{"compound": "LiSe₃S₅", "space_group": "P1", "method": "rVV10", "density of states within about 0.4 eV of the Fermi level [states/eV per atom]": 0.281, "shear modulus (Hill average) [GPa]": 9.45, "Young's modulus (Hill average) [GPa]": 25.26, "highest zone-centre vibration of the computed cell [cm⁻¹]": 612.4, "energy of mixing from LiSe8 and LiS8 in the C2/m structure [meV/atom]": 13.49, "Poisson's ratio (Hill average)": 0.337}
{"compound": "PdZrGe₂", "space_group": "P4/nmm", "method": "HSE06", "shear modulus (Hill average) [GPa]": 72.28, "Young's modulus (Hill average) [GPa]": 182.4, "elastic constant C11 [GPa]": 203.8, "elastic constant C12 [GPa]": 94.73, "elastic constant C13 [GPa]": 89.53, "elastic constant C33 [GPa]": 193.2}
{"compound": "SnAgCuY₂", "space_group": "Amm2", "system": "P = 6 GPa", "method": "HSE06", "calculated band gap [eV]": 0.00}
{"compound": "BaCF", "space_group": "C2/m", "system": "(001) biaxial strain, ε = +2.4%", "method": "PBEsol", "remark": "without LO-TO splitting", "highest zone-center phonon [cm-1]": 1860}